Computed values

HfScN2 (P4/mmm, tetragonal); r²SCAN; energy width ΔE of the transparent range above the lowest plasmon resonance: 0.44 eV; width of the photon-energy interval showing hyperbolic behaviour: 0.00 eV; CIELAB chroma C*_ab: 96; CIELAB lightness: 90; a*: -10; colour coordinate b*: 96
ZrBiSbS5 (Cm, monoclinic); r²SCAN, of the electrons alone; n_max − n_min: 1.091; refractive index: 3.220